Computed values

[r2SCAN with HSE06 band edges] rhombohedral lanthanum aluminate, silicon at the lanthanum position (remark: this method missed its lab check on levels): zero-phonon transition energy for hole capture by the q = -1 defect = 3.26 eV, reorganisation energy λ for hole capture by a centre of charge -1 = 1.34 eV, ⟨ħω⟩ (h⁺ capture, initial q = -1) = 67 meV, ΔEb (classical, nonradiative hole capture, q = -1) = 0.69 eV, PL FWHM (300 K, hole capture, initial charge -1) = 0.76 eV
[r2SCAN with semicore states] amorphous oxide of In and Zn in the atomic ratio 5:1, In atom (bonded to 5 O at 2.02 to 2.21 Å), defect-free, quenched sample 7 (remark: such values missed their lab check, which had only other elements; a learned potential made the glass): ¹¹⁵In quadrupolar coupling constant C_Q = -139 MHz
[LAK on r2SCAN geometries] amorphous phase of In-Ga-Zn-O with 1:1:2 cation stoichiometry, O atom (bonded to 1 In, 1 Ga and 2 Zn; 2.56 Å from the defect) at an O vacancy with one H 4.3 Å away (charge -1; as H on metal; the missing O was bonded to 2 In and 2 Zn; the metals nearest to the vacant site are In at 1.7 Å, Zn at 1.9 Å, Zn at 2.0 Å, Zn at 2.6 Å and Zn at 3.3 Å) (remark: such values missed their lab check; a learned potential made the glass; it may ionize in a larger cell; metals trap two of the electrons, and in HSE06 such forms are almost never as stable as charge +1; includes a lasting rearrangement of the glass): C_Q(¹⁷O) = 2.07 MHz
[transition-state theory on RPBE with PBEsol's prefactor] isolated Sb adatom at a close-packed step edge of Nb(110) (remark: the same calculation in r2SCAN+rVV10 missed its lab check on barriers; the slab's magnetism may be an artefact; the prefactor is assumed, and may be tenfold off): per-path rate constant for interlayer exchange down the step at 25 °C = 1.4 s⁻¹, per-path rate constant for interlayer exchange down the step at 100 °C = 370 s⁻¹, per-path rate constant for interlayer exchange down the step at 250 °C = 220000 s⁻¹, per-path rate constant for interlayer exchange down the step at 400 °C = 7.6e+06 s⁻¹